compound	symmetry	functional	result
cadmium thiochromite thiospinel	-	r²SCAN	√⟨u²⟩ per Cartesian component for Cd at 0 K 0.040 Å; √⟨u²⟩ per Cartesian component for Cr at 0 K 0.041 Å; √⟨u²⟩ per Cartesian component for S at 0 K 0.048 Å
KCrV2O7	P2/c	r²SCAN+U	√⟨u²⟩ per Cartesian component for K at 0 K 0.065 Å; √⟨u²⟩ per Cartesian component for Cr at 0 K 0.037 Å; √⟨u²⟩ per Cartesian component for V at 0 K 0.038 Å; √⟨u²⟩ per Cartesian component for O at 0 K 0.057 Å
MgNiF6	R-3, No. 148	r²SCAN+U	√⟨u²⟩ per Cartesian component for Mg at 0 K 0.052 Å; √⟨u²⟩ per Cartesian component for Ni at 0 K 0.036 Å; √⟨u²⟩ per Cartesian component for F at 0 K 0.061 Å
MgIn2Se4 (magnesium indium selenide)	R-3m, No. 166	r²SCAN+rVV10	√⟨u²⟩ per Cartesian component for Mg at 0 K 0.064 Å; √⟨u²⟩ per Cartesian component for In at 0 K 0.042 Å; √⟨u²⟩ per Cartesian component for Se at 0 K 0.045 Å
KBi2CuS4	Cmc21	r²SCAN	√⟨u²⟩ per Cartesian component for K at 0 K 0.067 Å; √⟨u²⟩ per Cartesian component for Bi at 0 K 0.038 Å; √⟨u²⟩ per Cartesian component for Cu at 0 K 0.059 Å; √⟨u²⟩ per Cartesian component for S at 0 K 0.058 Å
filled skutterudite CeFe4P12	Im-3	r²SCAN	√⟨u²⟩ per Cartesian component for Ce at 0 K 0.035 Å; √⟨u²⟩ per Cartesian component for Fe at 0 K 0.033 Å; √⟨u²⟩ per Cartesian component for P at 0 K 0.042 Å
BiSe2 (bismuth diselenide)	C2/m, No. 12	r²SCAN+rVV10	√⟨u²⟩ per Cartesian component for Bi at 0 K 0.039 Å; √⟨u²⟩ per Cartesian component for Se at 0 K 0.047 Å
AgCoF3	R-3c, No. 167	r²SCAN+U	√⟨u²⟩ per Cartesian component for Ag at 0 K 0.049 Å; √⟨u²⟩ per Cartesian component for Co at 0 K 0.042 Å; √⟨u²⟩ per Cartesian component for F at 0 K 0.071 Å
BiZn2O2(PO4)	Pnma, No. 62	r²SCAN	√⟨u²⟩ per Cartesian component for Bi at 0 K 0.031 Å; √⟨u²⟩ per Cartesian component for Zn at 0 K 0.042 Å; √⟨u²⟩ per Cartesian component for P at 0 K 0.040 Å; √⟨u²⟩ per Cartesian component for O at 0 K 0.060 Å
NiAs-type aluminium phosphide	P63/mmc, No. 194	r²SCAN	√⟨u²⟩ per Cartesian component for Al at 0 K 0.055 Å; √⟨u²⟩ per Cartesian component for P at 0 K 0.048 Å
Ba2ScAlTe5	Cmc21	r²SCAN+rVV10	√⟨u²⟩ per Cartesian component for Ba at 0 K 0.043 Å; √⟨u²⟩ per Cartesian component for Sc at 0 K 0.051 Å; √⟨u²⟩ per Cartesian component for Al at 0 K 0.056 Å; √⟨u²⟩ per Cartesian component for Te at 0 K 0.042 Å
ZrB12 (zirconium dodecaboride)	Fm-3m, No. 225	r²SCAN	√⟨u²⟩ per Cartesian component for Zr at 0 K 0.038 Å; √⟨u²⟩ per Cartesian component for B at 0 K 0.053 Å
Ba2CuTaO6	Fm-3m, No. 225	r²SCAN	√⟨u²⟩ per Cartesian component for Ba at 0 K 0.033 Å; √⟨u²⟩ per Cartesian component for Cu at 0 K 0.036 Å; √⟨u²⟩ per Cartesian component for Ta at 0 K 0.026 Å; √⟨u²⟩ per Cartesian component for O at 0 K 0.057 Å
MgFeTeO6	P312, No. 149	r²SCAN+U	√⟨u²⟩ per Cartesian component for Mg at 0 K 0.056 Å; √⟨u²⟩ per Cartesian component for Fe at 0 K 0.037 Å; √⟨u²⟩ per Cartesian component for Te at 0 K 0.030 Å; √⟨u²⟩ per Cartesian component for O at 0 K 0.054 Å
RbYTe2	P63/mmc, No. 194	r²SCAN+rVV10	√⟨u²⟩ per Cartesian component for Rb at 0 K 0.053 Å; √⟨u²⟩ per Cartesian component for Y at 0 K 0.043 Å; √⟨u²⟩ per Cartesian component for Te at 0 K 0.040 Å
CdBeS2	Pmc21, No. 26	r²SCAN	√⟨u²⟩ per Cartesian component for Cd at 0 K 0.043 Å; √⟨u²⟩ per Cartesian component for Be at 0 K 0.070 Å; √⟨u²⟩ per Cartesian component for S at 0 K 0.049 Å